Simulation summary

r2SCAN+rVV10 predicts that an unsupported (101) slab of rutile TiO₂ (space group P42/mnm) containing 6 cation layers (2 by 1 cell, top and bottom faces each with 2 × (O removed, NH put in its place) per 50 Å² cell) (remark: not checked against measurements) has a mean bond length in cation layer 1 (counted from the surface, mean of both faces) of 1.909 Å, a mean bond length in cation layer 2 (counted from the surface, mean of both faces) of 1.926 Å and a mean bond length in cation layer 3 (counted from the surface, mean of both faces) of 1.947 Å.
PBEsol ΔSCF on r2SCAN+rVV10 geometries predicts that a Si atom (in C6H18N3Si; bonded to 3 N, and to O of the surface) of reacted SiH(NMe2)3 (split into C6H18N3Si (on O) and H (on Ga)) on non-crystalline InGaZnO₄ carrying 6.9 OH per nm² of surface (adsorbed at an areal density of 0.86/nm²) (remark: its lab check passed, but had no case like this; one small patch, and a learned potential made the glass; the surface is metastable, as it has a lower form; other products may be lower) has a core-level Si 2p3/2 binding energy (from the vacuum level of the adsorbate-free surface, calibrated to one measured line) of 106.26 eV.
RPBE//r2SCAN+rVV10 gives the etch step (*O)2SiF2 + CF4(g) → (*O)SiF3 + *OCF3 (CF4 breaking the Si-O back bond; once the site has reacted with 1 HF) on hydroxylated α-cristobalite SiO₂(101) (4.9 OH/nm², single silanols) (in-plane cell area of 1.63 nm²) (remark: r2SCAN+rVV10 missed its lab check on barriers) an activation barrier (from the adsorbed state) of 3.54 eV, a transition-state energy (relative to the separated reactants) of 3.73 eV, a reverse barrier of 2.48 eV and an overall barrier (largest rise from any state to a later one) of 3.73 eV.
HSE06 on r2SCAN geometries predicts that a Zn atom (bonded to 4 O; 3.23 Å from the defect) at interstitial H (charge +1; as a hydroxyl; nearest metals In at 2.6 Å, In at 2.6 Å, Ga at 2.7 Å, In at 3.1 Å and Zn at 3.2 Å) in a-InGaZnO (In:Ga:Zn = 10:1:1) (remark: such values missed their lab check; a learned potential made the glass; the sign means little, as η is near 1) has a quadrupole coupling C_Q of ⁶⁷Zn of 17.3 MHz.